Calculated properties

According to DFT (r2SCAN), SrLa2Mg3 in P4/mmm, no. 123 has a La quadrupolar coupling magnitude of 15.9 MHz and a highest-frequency La NQR line of 3.40 MHz.

At the DFT (r2SCAN) level, BaSrCa2Ni in P4/mmm, no. 123 shows an enthalpy of formation of 0.02 eV atom⁻¹.

At the r2SCAN+rVV10 level, Ba2GeSb2 in P2_1/c, no. 14 shows a CBM effective mass of 0.51 m_e.

According to DFT (r2SCAN), LaFeAs2 in Pmma, no. 51 has a bulk modulus of 85 GPa.

According to DFT (r2SCAN), TiFeCoNi in Pmmm has a Ni quadrupolar coupling magnitude of 8.88 MHz and a highest-frequency Ni NQR line of 4.44 MHz.

According to DFT (r2SCAN), LaIrIn in Pnma has a plasma energy ħω_p of 3.41 eV, a square root of the mean-square Fermi velocity of 4.14 ×10⁵ m/s, a ρ·λ of 18.5 ×10⁻¹⁶ Ω m², a smallest intraband plasma frequency of 2.17 eV, a maximum plasma frequency of 4.27 eV and a product of bulk resistivity and mean free path (ρ_0λ) along the optimal axis of 12.1 ×10⁻¹⁶ Ω m².

At the DFT (r2SCAN) level, MgZn2Ga2 in I4/mmm, no. 139 shows an ε_2 at 3 eV excluding the intraband (Drude) term of 17 and an ε_2 at 5 eV excluding the intraband (Drude) term of 2.9.

According to hybrid DFT (HSE06), CuMnCrO4 in Imma has a calculated band gap of 0.24 eV.